First-principles data

Task: estimate the DFT (LDA) result for a film with its surfaces parallel to the (11-20) planes of Cs3K2AuAs2 (≈9-Å-thick layer, indices in the ordered crystal's lattice basis).
Answer: VBM depth below vacuum 2.54 eV

Task: estimate the mTASK result for a sheet of γ-PdCl2 in P21/c (4 layers).
Answer: VBM depth below vacuum 6.70 eV

Q: What does DFT (r2SCAN) give for the (010) surface of K5H3F2 in C2/m (7.7 Å film)?
A: The VBM depth below vacuum is 3.60 eV.

Task: estimate the BEEF-vdW result for RhAsTe (010) in Pca21 (slab thickness = 12.3 Å).
Answer: VBM depth below vacuum 5.10 eV

Q: What does HSE06+D3(BJ) give for a 2D slab of ScOBr in Pmmn (2L)?
A: The VBM depth below vacuum is 8.07 eV.

Q: What does hybrid DFT (HSE06) give for the (10-10) surface of GaF3 in R-3c (7.2 Å film)?
A: The VBM depth below vacuum is 11.36 eV.

Task: estimate the DFT (PBEsol) result for the (010) surface of Pb3CdSeTe3 in Cm (11.0 Å film).
Answer: VBM depth below vacuum 4.52 eV

Task: estimate the rVV10 result for a sheet of ReTe2 in P-1 (1 layer).
Answer: VBM depth below vacuum 4.71 eV

Q: What does r²SCAN+D3(BJ) give for a sheet of Sb2SSe2 in R3m (1 layer) (remark: doubtful)?
A: The VBM depth below vacuum is 5.97 eV.

Q: What does HSE03 give for a 2D slab of ScInTe3 in Cmc21 (2L)?
A: The VBM depth below vacuum is 5.53 eV.

Task: estimate the optB86b-vdW result for Mg2ZrO4 (010) in C2/m (slab thickness = 6.6 Å).
Answer: VBM depth below vacuum 5.42 eV

Q: What does DFT (LDA) give for ordered GaP0.2Sb0.8 (100) in Imm2 (slab thickness = 8.5 Å)?
A: The VBM depth below vacuum is 4.91 eV.